Computed values

| formula | symmetry | method | mean atoms-in-molecules (AIM) basin volume for Y [Å³] | mean atoms-in-molecules (AIM) basin volume for Fe [Å³] | mean atoms-in-molecules (AIM) basin volume for Ir [Å³] |
|---|---|---|---|---|---|
| Y2Fe3Ir | P6_3/mmc, hexagonal | DFT-r2SCAN | 14.9 | 16.1 | 25.1 |